DFT results

Q: What does DFT-HSE06 give for the neutral N_{C} defect in Hf2CN (R3m) (28-atom cell, from the pure elements) (remark: doubtful: it includes the strain energy of another functional's geometry)?
A: The formation enthalpy is -2.28 eV.

Q: What does optB88-vdW give for BaCa3Al8 (R3m)?
A: The density of states within about 0.4 eV of the Fermi energy is 0.521 states/eV per atom.